According to DFT (r2SCAN), hexagonal Ba-Fe-Al compound BaFe₂Al₉ [P6/mmm, #191] has a signed spin polarisation of the current (majority +, minority −) of 0.00 %, an ωp,min over all directions of 2.44 eV, a plasma frequency maximized over polarization directions of 2.46 eV, a ρ × λ of 26.7 10⁻¹⁶ Ω m², a best-axis resistivity scaling figure of merit ρ0 × λ of 26.0 10⁻¹⁶ Ω m² and a worst-axis ρλ product of 27.1 10⁻¹⁶ Ω m².
According to DFT (r2SCAN), VNi15Al4 [P4/mmm] has a signed spin polarisation of the current (majority +, minority −) of 22 %, an ωp,min over all directions of 1.66 eV, a plasma frequency maximized over polarization directions of 2.75 eV, a ρ × λ of 23.0 10⁻¹⁶ Ω m², a best-axis resistivity scaling figure of merit ρ0 × λ of 18.0 10⁻¹⁶ Ω m² and a worst-axis ρλ product of 50.9 10⁻¹⁶ Ω m².
At the DFT (r2SCAN) level, τ-manganese aluminum shows a signed spin polarisation of the current (majority +, minority −) of 0.00 %, an ωp,min over all directions of 3.32 eV, a plasma frequency maximized over polarization directions of 5.44 eV, a ρ × λ of 15.2 10⁻¹⁶ Ω m², a best-axis resistivity scaling figure of merit ρ0 × λ of 9.4 10⁻¹⁶ Ω m² and a worst-axis ρλ product of 22.2 10⁻¹⁶ Ω m².
At the DFT (r2SCAN) level, Co2VGa [Fm-3m] shows a signed spin polarisation of the current (majority +, minority −) of 100 %, an ωp,min over all directions of 2.81 eV, a plasma frequency maximized over polarization directions of 2.81 eV, a ρ × λ of 22.6 10⁻¹⁶ Ω m², a best-axis resistivity scaling figure of merit ρ0 × λ of 22.6 10⁻¹⁶ Ω m² and a worst-axis ρλ product of 22.6 10⁻¹⁶ Ω m².